First-principles data

At the r²SCAN+rVV10, quasi-harmonic to first order level, Nb3Te2 (I4/mmm, No. 139) shows an average linear CTE at room temperature (r2SCAN) of 9.59 10⁻⁶/K, a linear thermal expansivity α averaged from 300 K to 1000 K using the r2SCAN meta-GGA of 9.9 10⁻⁶/K, an average Grüneisen parameter at room temperature (r2SCAN) of 0.80, an αV BT (300 K, r²SCAN) of 1.42 MPa/K, an axial thermal expansivity along a at room temperature from r²SCAN of 10.4 10⁻⁶/K and a r2SCAN b-axis CTE at room temperature of 10.4 10⁻⁶/K.
At the HSE06 hybrid DFT level, MgTe3O8 (C2/c, No. 15) shows a volume of 12.5 Å³ per atom.